formula	symmetry	theory	high-frequency relative permittivity used in polaron modelling
Ti2SnO6 (titanium tin oxide)	P-31m	perturbation theory for the dielectric response (r2SCAN)	5.64